Simulation summary

DFT (r2SCAN) predicts that an O atom (bonded to 2 In and 2 Ga; 2.79 Å from the defect) at interstitial H (charge -1; as H on metal; nearest metals In at 1.8 Å, In at 2.0 Å, Ga at 2.8 Å, In at 3.0 Å and In at 3.6 Å) in amorphous In-Ga mixed oxide with a molar In-to-Ga ratio of 1:2 (remark: such values missed their lab check; a learned potential made the glass; usually not the lowest form at this charge; includes a lasting rearrangement of the glass) has a ¹⁷O quadrupolar coupling constant C_Q of 3.02 MHz and a quadrupolar asymmetry of 0.83.

LAK on r2SCAN geometries gives an O atom (bonded to 2 In and 2 Zn; 2.78 Å from the defect) at an O vacancy (charge 0; the missing O was bonded to 2 In and 2 Zn; nearest metals In at 1.7 Å, Zn at 2.3 Å, In at 2.5 Å, Zn at 2.6 Å and Zn at 3.1 Å) in amorphous In-Zn mixed oxide with a molar In-to-Zn ratio of 1:3 (remark: such values missed their lab check; a learned potential made the glass; it may ionize in a larger cell; includes a lasting rearrangement of the glass; the sign means little, as η is near 1) a ¹⁷O quadrupolar coupling constant C_Q of 3.45 MHz.

HSE06 on r2SCAN geometries predicts that an O atom (of a hydroxyl; neighbours Zn at 2.04 Å (which has 5 O), In at 2.13 Å (6 O), In at 2.47 Å (4 O); H at 0.985 Å; 0.98 Å from the defect) at interstitial H (charge -1; as a hydroxyl; nearest metals Zn at 2.4 Å, In at 2.5 Å, In at 2.6 Å, In at 2.9 Å and In at 3.1 Å) in amorphous In-Ga-Zn oxide (In:Ga:Zn = 5:1:3) (remark: such values missed their lab check; a learned potential made the glass; it may ionize in a larger cell; metals trap two of the electrons, and in HSE06 such forms are almost never as stable as charge +1; includes a lasting rearrangement of the glass) has a ¹⁷O quadrupolar coupling constant C_Q of -4.69 MHz and a quadrupolar asymmetry of 0.47.

LAK on r2SCAN geometries predicts that an O atom (bonded to 3 In and 1 Zn at 2.12 to 2.24 Å) in amorphous oxide with a metal composition of In:Ga:Zn = 3:1:2 (pristine, quenched model 7) (remark: such values missed their lab check; a learned potential made the glass) has a ¹⁷O quadrupolar coupling constant C_Q of -2.92 MHz.

r2SCAN with semicore states predicts that an O atom (bonded to 1 In, 1 Ga and 2 Zn at 1.84 to 2.25 Å) in InGaZnO4 in a low-density amorphous state at 4.75 g/cm³ (pristine, quenched model 6) (remark: such values missed their lab check; a learned potential made the glass) has a ¹⁷O quadrupolar coupling constant C_Q of -2.73 MHz.

LAK on r2SCAN geometries gives an O atom (bonded to 3 In and 1 Ga at 1.98 to 2.25 Å) in amorphous oxide with a metal composition of In:Ga:Zn = 3:1:1 (pristine, quenched model 1) (remark: such values missed their lab check; a learned potential made the glass) a ¹⁷O quadrupolar coupling constant C_Q of 2.11 MHz.

r2SCAN with semicore states predicts that an O atom (bonded to 3 Ga at 1.81 to 1.90 Å) (the lower in coupling of 2 such) in a-Ga2O3 (pristine, quenched model 1) (remark: such values missed their lab check; a learned potential made the glass) has a ¹⁷O quadrupolar coupling constant C_Q of 5.30 MHz.

HSE06 on r2SCAN geometries predicts that an O atom (bonded to 3 In and 1 Zn at 1.91 to 2.22 Å) in amorphous oxide with a metal composition of In:Ga:Zn = 4:1:1 (pristine, quenched model 1) (remark: such values missed their lab check; a learned potential made the glass) has a ¹⁷O quadrupolar coupling constant C_Q of -2.42 MHz.